DFT results

Calculations on substitutional Cl on the O site paired with an O vacancy defect (Cl_O–Vac_O) in baddeleyite (zirconia) (charge +2, spin 1/2, on the O site with 3 Zr at a mean 2.09 Å and the O site with 3 Zr at a mean 2.09 Å, about C1 symmetry, nucleus: Zr with 6 O at 2.03 to 2.29 Å and 1 Cl at 2.55 Å, 6.07 Å from the atom with the most spin) with r²SCAN on HSE06 geometries (remark: hardly checked against measurements for such a metal; the orbital term is left out, and may be large; the isotropic part lacks core polarization; in a test radical the isotropic part was over 25% off the all-electron value) yield a ⁹¹Zr anisotropic hyperfine coupling constant b (A∥ = a + 2b) of -1.63 MHz.